First-principles data

Crystal, Symmetry, System, Functional, Remark, Result
ScAgS2, R3m, "(11-20) surface, 5.5 Å film", PBEsol, -, ⟨dNN⟩ 2.418 Å; film thickness t from the outermost nuclear positions 4.090 Å; minimum distance between any two atoms 2.356 Å
Cd2SeTe, P3m1, "(11-20) surface, 4.5 Å film", PBE, -, E_vac − E_CBM 3.58 eV
ordered Cd0.8Zn0.2Te (100) surface, #44, 4.6 Å thick layer, MACE-MPA-0 (machine-learned potential), -, specific surface energy 0.14 J/m²
ordered In0.5Ga0.5Se0.5Te0.5, #8, "sheet, thickness of 2 layers", HSE06@PBE, -, theoretical bandgap 1.45 eV
TaNbCP, #187, -, PBEsol, without LO-TO splitting, maximum zone-center phonon frequency (no LO-TO splitting) 563 cm^-1
InGaAlAs3 (indium gallium aluminum arsenide), #186, "(10-10) slab, 3.5 Å thick layer", r2SCAN+SOC, doubtful: it includes the strain energy of another functional's geometry, specific surface energy 0.49 J/m²
NbV3O8, P2/m, -, r2SCAN, -, magnetization M 0.33 μ_B/atom
LiAgCl2, P4/mmm, "(110) surface, 13.3 Å film", PET-OMAD-S (machine-learned potential), -, specific surface energy 0.14 J/m²